crystal  system  method  remark  result
CO$_2$/Rh(111) adsorption system  -  detailed balance with unit sticking on optB88-vdW//rev-vdW-DF2  the same calculation in rev-vdW-DF2 missed its lab check on binding energies  log₁₀ of the desorption rate coefficient in s⁻¹ at 200 °C 11.7; log₁₀ of the desorption rate coefficient in s⁻¹ at 300 °C 11.9; log₁₀ of the desorption rate coefficient in s⁻¹ at 400 °C 12.1
amorphous InGaZnO4 with 6.9 OH per nm²  C atom (in C2H5Zn; bonded to 2 H, C and Zn) of the adsorbed product of the step O-H* + ZnEt2 → O-ZnEt* + C2H6, coverage 0.86 per nm²  PBEsol ΔSCF on r2SCAN+rVV10 geometries  its lab check passed, but had no case like this; one small patch, and a learned potential made the glass; the surface is metastable, as it has a lower form; the product may have lower forms  binding energy E$_b$ of the carbon 1s level with respect to the vacuum level of the surface without adsorbates (calibrated to one measured line) 288.77 eV
H-covered Si(001)-2×1, with one Ge atom in the nearest like top site that isn't bonded to the site  reaction H* + H* → H2(g) (recombinative desorption) at neighbouring atoms of two dimers in one row (Si-H and Si-H), 2.36 nm² cell  transition-state theory on RPBE//r2SCAN+rVV10  r2SCAN+rVV10 missed its lab check on barriers  log₁₀ of the first-order rate constant for barrier crossing at 400 °C, in s⁻¹ -1.5; log₁₀ of the first-order rate constant for barrier crossing at 600 °C, in s⁻¹ 2.1; log₁₀ of the first-order rate constant for barrier crossing at 800 °C, in s⁻¹ 4.3; log₁₀ of the first-order rate constant for barrier crossing at 1000 °C, in s⁻¹ 5.9
reactant complex of the gas-phase reaction Mo(N(CH3)2)4 + HOSiH2OSiH2OH → Mo(OSiH2OSiH2OH)(N(CH3)2)3 + HN(CH3)2  singlet; second reactant: a molecular model of a pair of neighbouring silanols; surface modeled: silica  ωB97M-V//ωB97X-D3(BJ)  not checked against measurements  enthalpy relative to the separated reactants at 298 K -58.3 kJ/mol